{"compound": "La2Cu2O5", "space_group": "Pbam", "method": "a test of r2SCAN's magnetic order (no splitting calculated)", "average altermagnetic splitting ⟨ΔE⟩ from HSE06 [eV]": 0.000}
{"compound": "C", "space_group": "P6/mmm", "method": "hybrid DFT (HSE06)", "calculated E_g [eV]": 0.00, "measured": "C (phase not stated): band gap 5.5 eV (293 K, insulating carbon)"}
{"compound": "FeRe₂O₈", "space_group": "P3̄m1, trigonal", "method": "DFT (r2SCAN)", "mean atomic volume [A^3/atom]": 16.1}
{"compound": "SrAgP", "space_group": "P63/mmc", "method": "DFT (r2SCAN)", "net spin moment [μB per atom]": 0.00}
{"compound": "Ni₂VSi", "space_group": "Fm3̄m, cubic", "method": "DFT (r2SCAN)", "remark": "the magnetic order is undecided", "largest atomic magnetic moment [μB]": 0.55, "μ_0M_s [T]": 0.00, "magnitude of the spin polarisation of the Fermi-level density of states [%]": 0.0, "E(lowest non-FM order) − E(FM) [meV per magnetic atom]": -2}
{"compound": "LiLaTi₂O₆", "space_group": "Pmma, orthorhombic", "method": "DFT (r2SCAN)", "net spin moment [μB per atom]": 0.00}
{"compound": "VMoCl4", "space_group": "P2/c", "method": "r2SCAN+U+rVV10", "mean atomic volume [A^3/atom]": 24.0}
{"compound": "Cs₃As₁₁", "space_group": "C2, monoclinic", "method": "r2SCAN+rVV10", "calculated density [g/cm^3]": 3.92, "energy relative to the most stable decomposition products [meV per atom]": 30, "crystal binding energy relative to isolated atoms [eV/atom]": 2.91}
{"compound": "Ra₂SeBr₂", "space_group": "Pnma, orthorhombic", "method": "r2SCAN+rVV10", "net spin moment [μB per atom]": 0.00}
{"compound": "Mg₄Ag₇Ga₅", "space_group": "P4̄3m, cubic", "method": "DFT-PBE", "bulk modulus B_0 [GPa]": 66}
{"compound": "KVF₃", "space_group": "P6₃/mmc, hexagonal", "method": "DFT (r2SCAN)", "calculated E_g [eV]": 2.38}
{"compound": "GdB₅O₉", "space_group": "P1, triclinic", "method": "DFT (r2SCAN)", "calculated E_g [eV]": 4.00}